dithallium triselenide (space group C2/c) by r²SCAN+SOC (remark: The undoped crystal's own electrons and holes change the coefficient by 10 μV/K or more up to 10¹⁸ per cm³ at 600 K and up to 10¹⁹ at 900 K, and the second set's often at heavier doping and lower temperature too. Those values, of which some even have their sign reversed, hang on the gap, and on giving electrons and holes the same relaxation time. r2SCAN usually makes a gap too narrow. HSE06 gives these bands a gap of 0.97 eV) → 600 K conductivity-to-relaxation-time ratio (undoped) 0.0079 ×10¹⁸ per Ω m s, 900 K conductivity-to-relaxation-time ratio (undoped) 0.17 ×10¹⁸ per Ω m s